According to optB88-vdW//rev-vdW-DF2, WOI4* dissociation to WI4* + O* at the (110) surface of tungsten (remark: the same calculation in rev-vdW-DF2 missed its lab check; no saddle, as the path falls straight to the products; a reactant or product has no intact minimum; further bonds break past the saddle) has a maximum energy along the proposed reaction path, relative to the gas-phase reactant of -6.98 eV.
At the HSE06 level, a Si dangling bond (backed by one Ge, one O and one Si) with added CH3 near the interface of HfO2/SiO2 on Si0.75Ge0.25(001) strained to Si (0.6 Å into the Si0.75Ge0.25 from interface 1, the upper (001) face of Si0.75Ge0.25 against SiO2) (remark: one site in one model; shallow levels aren't counted; a lower structure may be missing) shows a stable charge state across the Si0.75Ge0.25 band gap of 0.00 e.
According to HSE06, Al on Ga's site next to interstitial F in InGaZnO4 in P2/m (Ga and Zn ordered in rows, charge +2, spin 3/2, about C1 symmetry, nucleus: O with 1 Ga at 1.84 Å and 1 Al at 1.96 Å, 3.74 Å from the atom with the most spin) has a ¹⁷O hyperfine coupling (Axx + Ayy + Azz)/3 of -16.8 MHz, a ¹⁷O anisotropic HFCC A_aniso (A∥ = A_iso + 2A_aniso) of -34.4 MHz, a ¹⁷O quadrupole coupling constant of -10.4 MHz, an EFG asymmetry (Vxx − Vyy)/Vzz of 0.38, a Voronoi spin population of the atom of 0.656 electrons and a net s-electron spin within the atom's projector augmented-wave sphere of 0.011 electrons.
At the transition-state theory on r2SCAN+rVV10 level, the reaction [C2H3O2]* + AlMe3 → Me* + [C2H3O2]AlMe2 (AlMe3 = trimethylaluminium) at a full inhibitor layer of acetic acid (bound by AcOH + OH* → C2H3O2* + H2O; 3.4 per nm²) on amorphous SiO2 with 4.1 OH per nm² (1.45 nm² cell, gas at 10 Pa) (remark: not checked against measurements; from a constrained structure, not a true saddle; one patch of a glass that a learned potential made; the slab has a lower form; with estimated vibrations) shows a log₁₀ of the net reaction rate per surface site (s⁻¹) at 150 °C, side reactions ignored of -2.0, a log₁₀ of the net reaction rate per surface site (s⁻¹) at 250 °C, side reactions ignored of -1.6 and a log₁₀ of the net reaction rate per surface site (s⁻¹) at 350 °C, side reactions ignored of -1.6.
According to r2SCAN+rVV10, a single Zn adatom on the bare Ti termination of TiN(111) (remark: this method missed its lab check on barriers; the program warned about an electronic state; the slab's magnetism may be an artefact) has a minimum activation energy for surface diffusion by hopping of 0.119 eV.
According to r2SCAN ΔSCF, a P dopant on a Ge site (P_Ge) in zinc-blende SiGe (an ordered alloy, charge +1, atom: Si with 1 P at 2.36 Å and 3 Ge at 2.42 Å, 2.4 Å from the defect) (remark: such values missed their lab check; one k-point can split like atoms by about 0.3 eV; the frozen core may make Si's shifts 10 to 20% too large) has an EB(Si 2p) − EB(Si 2p, perfect crystal) of 0.79 eV, an initial-state contribution to the Si 2p core-level shift relative to the perfect crystal of 0.77 eV and a screening contribution to the Si 2p binding-energy shift with respect to the pristine crystal of 0.02 eV.
According to LC-ωPBE, an In dangling-bond defect (two In–P back bonds, one In–O) in the interfacial region of Al2O3 on In-terminated InP(001) (0.4 Å into the InP from interface 2, the lower cation-terminated (001) face of InP against Al2O3, total charge 0, reaction: In• + H2O → In-OH + H) (remark: one path at one site in one model; the released atom ends up bonded, not free; the products have a lower arrangement; not checked against measurements) has an activation energy of the reverse reaction of 0.54 eV.
According to HISS, a defect pair of a substitutional Si dopant and a substitutional N dopant (Si_Ge–N_Ge) in diamond-cubic Ge in Fd-3m, #227 (net spin 0 μB at charge +1 and 1 μB at charge 0) (remark: such barriers missed their lab check, and real ones can be far lower) has a hole capture barrier Eb (classical, CCD, initial charge state q = 0) of 0.11 eV and an Eb (Marcus), hole capture, q = 0 of 0.05 eV.
At the ωB97M-V//ωB97X-D3(BJ) level, the gas-phase dissociation Si(nBu)F2⁻ → SiF2⁻ + nBu (remark: not checked against measurements) shows an energy change on dissociation at 0 K of 3.03 eV.
According to r²SCAN, a Ga atom (bonded to 4 O; 3.68 Å from the defect) at interstitial H (charge -1; as a hydroxyl; nearest metals Ga at 2.4 Å, Ga at 2.7 Å, In at 2.7 Å, Ga at 2.9 Å and Ga at 3.6 Å) in a-In-Ga-O (cation ratio In:Ga = 1:5) (remark: such values missed their lab check; a learned potential made the glass; metals trap two of the electrons, and in HSE06 such forms are almost never as stable as charge +1; includes a lasting rearrangement of the glass) has a C_Q (e²qQ/h) of ⁷¹Ga of 15.8 MHz and an electric-field-gradient (EFG) asymmetry η of 0.58.
At the r2SCAN + dilute-defect thermodynamics level, a Ru-on-Si antisite (Ru_Si) in Ru2Si in Pnma, #62 (remark: not checked against measurements) shows an Arrhenius formation energy at 300 °C at exact stoichiometry of 1.06 eV, an Arrhenius formation energy at 300 °C in Ru-rich material (0.2 at.% excess Ru) of 0.00 eV and an Arrhenius formation energy at 300 °C in Si-rich material (0.2 at.% excess Si) of 2.13 eV.
According to ωB97X-D3(BJ), gaseous GeMe2F2⁺ (doublet, cation of: difluorodimethylgermane) has a max Hirshfeld ρ_spin on one CH₃ ligand of 0.64 and a Hirshfeld atomic spin population of each F of 0.04.